Computed values

r2SCAN run on PdCu6Au (space group P-6m2) finished: reflectivity (450 nm) = 58 %, reflectivity (550 nm) = 65 %, reflectivity (633 nm) = 68 %, reflectivity (650 nm) = 69 %
r2SCAN run on PuOsB4 (space group Cmmm) finished: 6d-projected electron count per Pu site in the occupied bands = 2.4, normalized first moment of the occupied Pu 6d projected density of states about EF = -4.91 eV, 5f-projected electron count per Pu site in the occupied bands = 5.3, normalized first moment of the occupied Pu 5f projected density of states about EF = -1.10 eV, 5d-projected electron count per Os site in the occupied bands = 6.6, normalized first moment of the occupied Os 5d projected density of states about EF = -3.65 eV
r2SCAN+rVV10 run on RbKHgBr4 (space group P21/m) finished: rubidium electric field gradient (Vzz) = -1.73 ×10²¹ V/m², EFG asymmetry parameter η at the Rb site = 0.01, magnitude of the Rb quadrupole coupling constant = 5.57 MHz, highest NQR transition frequency for Rb = 2.78 MHz, potassium electric field gradient (Vzz) = -0.84 ×10²¹ V/m², EFG asymmetry parameter η at the K site = 0.77
r2SCAN run on Y4N2S3 (space group Pnnm) finished: B/G ratio = 1.72, longitudinal elastic wave velocity (vl) = 5.53 km/s, vt = 3.17 km/s, average sound velocity = 3.52 km/s, θD = 384 K, theoretical minimum κL = 0.89 W/m-K